Relaxed structures from a DFT study of a Ge dangling bond (backed by three Ge) near the interface of Al2O3 on Ge(001)

They can include metastable forms and reference structures, such as a clean host or a free molecule. Learned potentials proposed many of the starting structures, and made any amorphous part.

A reaction's end (Al52FGe96H5O90), relaxed in HSE06:
244
Lattice="11.3521 0 0 0 11.3521 0 0.9681 0.4424 29.8057" pbc="T T T"
O 8.56 8.743 0.081
Ge 2.076 1.977 0.521
Ge 4.392 4.234 0.493
Ge 5.018 10.572 0.48
Ge 7.492 1.421 0.703
Ge 10.601 4.88 0.751
Ge 1.078 6.55 0.807
Ge 7.476 7.467 0.83
Ge 9.905 9.725 0.856
Ge 3.348 0.33 1.921
Ge 5.978 2.935 1.93
Ge 0.311 3.037 1.936
Ge 3.076 5.743 1.967
Ge 5.85 8.802 2.017
Ge 8.846 5.86 2.109
Ge 0.249 8.48 2.078
Ge 8.786 0.06 2.205
Ge 1.759 10.122 3.242
Ge 10.294 1.552 3.406
Ge 7.339 4.41 3.386
Ge 4.473 7.25 3.353
Ge 4.641 1.598 3.528
Ge 1.76 4.312 3.486
Ge 10.19 7.236 3.63
Ge 7.349 10.005 3.577
Ge 0.362 0.127 4.803
Ge 8.8 2.968 4.799
Ge 5.93 5.845 4.806
Ge 3.083 8.676 4.785
Ge 5.979 0.126 4.947
Ge 3.158 2.945 4.931
Ge 0.307 5.744 4.893
Ge 8.774 8.636 5.003
Ge 1.73 1.51 6.315
Ge 7.419 1.563 6.308
Ge 10.21 4.348 6.284
Ge 4.553 4.422 6.287
Ge 1.693 7.236 6.266
Ge 7.338 7.187 6.334
Ge 4.51 10.035 6.28
Ge 10.254 10.095 6.283
Ge 8.833 0.135 7.724
Ge 0.271 2.933 7.706
Ge 5.963 2.982 7.701
Ge 3.118 5.822 7.7
Ge 8.787 5.759 7.709
Ge 0.268 8.631 7.705
Ge 5.926 8.632 7.721
Ge 3.121 11.432 7.732
Ge 4.56 1.516 9.121
Ge 1.697 4.371 9.121
Ge 7.378 4.365 9.148
Ge 4.517 7.22 9.144
Ge 10.191 7.197 9.133
Ge 1.677 10.034 9.14
Ge 7.377 10.052 9.128
Ge 10.229 1.536 9.165
Ge 3.089 2.889 10.53
Ge 5.956 5.806 10.534
Ge 3.094 8.633 10.549
Ge 8.763 2.916 10.558
Ge 11.624 5.784 10.559
Ge 8.756 8.601 10.565
Ge 5.993 11.486 10.579
Ge 11.633 11.453 10.573
Ge 4.554 4.312 11.871
Ge 10.189 4.32 11.94
Ge 4.515 10.062 11.941
Ge 1.708 1.471 12.04
Ge 1.675 7.245 11.983
Ge 7.311 7.215 12.027
Ge 10.163 10.061 11.958
Ge 7.407 1.523 12.073
Ge 3.139 5.721 13.236
Ge 8.754 5.713 13.342
Ge 11.527 2.838 13.394
Ge 5.933 2.988 13.408
Ge 5.867 8.7 13.431
Ge 11.61 8.725 13.39
Ge 3.191 11.427 13.488
Ge 8.813 11.405 13.51
Ge 1.681 4.319 14.595
Ge 10.126 7.252 14.642
Ge 4.456 7.119 14.725
Ge 4.662 1.5 14.919
Ge 7.46 4.243 14.876
Ge 1.71 10.059 14.947
Ge 7.224 10.138 14.943
Ge 10.265 1.426 15.036
Ge 11.629 5.822 15.846
Ge 2.933 2.791 16.026
Ge 6.251 6.013 16.021
Ge 8.555 8.479 16.06
Ge 8.323 2.337 16.221
Ge 2.736 8.174 16.166
Ge 6.309 0.575 16.535
Ge 0.654 0.331 16.558
O 7.47 7.152 16.704
O 1.364 6.988 16.802
H 10.929 5.09 17.002
O 1.692 1.866 17.069
F 4.789 10.69 17.063
O 9.281 9.22 17.424
O 6.059 3.311 17.541
O 3.331 3.652 17.541
O 3.5 8.545 17.625
O 5.623 5.957 17.712
O 8.763 2.76 17.923
H 9.592 11.428 17.953
H 8.949 0.43 18.086
O 6.59 9.185 18.117
O 11.716 10.934 18.077
Al 4.889 4.371 18.195
O 6.365 0.891 18.368
Al 4.813 9.337 18.415
Al 1.771 3.185 18.575
Al 0.96 6.735 18.606
Al 6.576 7.407 18.567
Al 7.113 2.581 18.757
O 1.691 5.107 18.829
O 11.395 3.068 19.019
Al 8.431 9.284 18.994
O 1.236 8.281 19.225
O 10.731 6.176 19.358
O 8.13 7.525 19.421
Al 11.706 9.738 19.409
Al 9.862 2.227 19.555
O 5.122 7.882 19.554
O 4.491 10.556 19.724
O 4.399 4.733 19.802
O 10.083 9.123 19.894
Al 6.157 11.266 19.887
O 8.158 1.767 20.045
O 6.789 3.714 20.099
Al 11.13 4.565 20.093
O 7.76 10.533 20.056
O 2.503 3.01 20.193
Al 2.708 4.911 20.338
Al 9.783 7.394 20.362
O 10.265 0.715 20.6
O 9.667 3.735 20.647
O 1.399 10.706 20.654
Al 3.176 10.548 20.966
O 2.959 6.568 21.056
Al 5.6 4.448 21.169
Al 4.519 7.545 21.162
Al 8.426 0.369 21.294
Al 8.093 3.204 21.331
O 1.056 4.935 21.29
O 6.235 0.606 21.512
Al 11.646 0.431 21.624
O 5.615 6.166 21.613
O 8.785 6.928 21.844
O 11.175 7.347 21.759
O 3.471 0.706 21.923
Al 2.701 2.409 21.869
Al 1.405 6.583 21.931
O 3.598 9.059 21.895
O 4.486 3.373 22.054
O 6.334 8.459 22.171
O 0.971 1.891 22.308
Al 7.073 6.88 22.288
O 8.559 1.803 22.416
O 7.217 4.342 22.412
O 8.425 10.433 22.716
Al 5.046 0.743 22.803
Al 10.028 7.108 23.08
O 11.299 10.881 23.128
Al 6.858 9.703 23.241
O 2.551 3.243 23.513
O 1.763 6.63 23.587
O 5.269 10.498 23.598
Al 3.968 9.183 23.65
Al 4.269 3.489 23.816
Al 9.777 10.303 23.945
Al 0.871 2.689 24.032
O 7.37 6.457 24
Al 8.823 1.892 24.115
O 4.888 1.85 24.194
Al 7.095 4.605 24.154
O 9.967 8.498 24.169
O 10.277 2.9 24.346
O 10.379 5.817 24.267
O 4.474 7.737 24.407
O 5.262 4.821 24.526
Al 1.094 10.916 24.52
O 7.378 2.784 24.603
O 2.678 10.07 24.578
Al 12.129 5.924 24.731
O 7.13 9.099 24.937
O 9.064 11.66 24.928
O 1.304 1.236 25.039
O 0.824 4.232 25.181
Al 9.947 4.378 25.374
Al 4.882 6.413 25.417
Al 7.647 7.435 25.433
O 11.268 10.069 25.553
O 8.168 4.721 25.703
Al 5.209 1.476 25.944
Al 10.721 8.278 25.927
O 12.032 7.012 26.124
O 6.607 11.732 26.131
Al 3.277 10.161 26.333
O 3.744 0.608 26.379
Al 7.319 3.237 26.353
O 9.06 7.653 26.436
Al 6.456 9.998 26.362
O 6.322 6.887 26.503
O 2.76 3.121 26.637
Al 2.143 1.455 26.717
O 3.753 5.913 26.697
Al 8.431 11.726 26.671
O 5.65 2.974 26.764
O 8.481 2.154 27.017
Al 0.912 3.835 26.955
O 10.447 4.021 27.04
O 2.776 8.535 26.96
O 4.892 9.648 26.99
O 1.734 10.989 27.211
Al 2.148 6.861 27.257
O 7.963 10.016 27.349
Al 11.301 10.594 27.396
O 10.027 0.412 27.504
O 11.967 2.17 27.501
Al 3.453 4.375 27.589
O 10.728 8.941 27.635
Al 10.156 2.27 27.777
O 1.769 5.106 27.847
Al 9.007 8.697 27.959
Al 6.382 6.84 28.304
Al 3.867 8.639 28.445
O 6.257 5.212 28.918
O 7.989 7.503 28.91
H 5.547 10.511 28.937
O 2.64 1.37 29.002
O 2.525 7.348 28.969
Al 2.147 11.061 28.982
O 5.225 7.8 29.081
H 10.991 5.034 29.184
O 11.78 10.813 29.287
O 3.955 3.793 29.364
O 9.657 2.55 29.467
O 3.284 9.933 29.479
O 7.309 0.744 29.741
